{"formula": "Bi2AgSe3Cl", "sg": "C2/m", "case": "temperature: 900, bands: hse06, carriers: electrons, doping: 19", "xc": "AMSET without the carriers' screening of phonons (r2SCAN's bands fitted to HSE06's, with spin-orbit coupling)", "Seebeck coefficient with 10¹⁹ electrons per cm³ at 900 K by AMSET [μV/K]": -229, "peak power factor with electrons at 900 K by AMSET [μW/(cm K²)]": 4.5, "peak power factor with electrons at 900 K by AMSET along the best axis [μW/(cm K²)]": 10.7, "ratio of the best axis's peak power factor with electrons at 900 K by AMSET to the worst axis's at that doping": 9.5, "peak figure of merit with electrons at 900 K for an assumed lattice": 0.32}
{"formula": "ordered Cd0.25Zn0.75Te", "sg": "P-43m", "xc": "AMSET without the carriers' screening of phonons (r2SCAN's bands fitted to HSE06's, with spin-orbit coupling)", "Seebeck coefficient with 10¹⁹ electrons per cm³ at 900 K by AMSET [μV/K]": -185, "rate at which polar phonons scatter electrons in the pure crystal at 900 K [per ps]": 81.1, "share of polar phonons in the pure crystal's scattering of electrons at 900 K [%]": 93, "conductivity with 10¹⁹ electrons per cm³ at 900 K by AMSET [S/cm]": 165}
{"formula": "ordered AuTe0.5S0.5", "sg": "Cm", "xc": "AMSET without the carriers' screening of phonons (r2SCAN's bands fitted to HSE06's, with spin-orbit coupling)", "Seebeck coefficient with 10¹⁹ electrons per cm³ at 900 K by AMSET [μV/K]": -220, "rate at which polar phonons scatter electrons in the pure crystal at 900 K [per ps]": 21.8, "share of polar phonons in the pure crystal's scattering of electrons at 900 K [%]": 59}
{"formula": "ordered In0.875Al0.125As", "sg": "F-43m", "case": "temperature: 900, carriers: electrons, doping: 19", "xc": "AMSET, without screening, in r2SCAN with spin-orbit coupling", "Seebeck coefficient with 10¹⁹ electrons per cm³ at 900 K by AMSET [μV/K]": -103}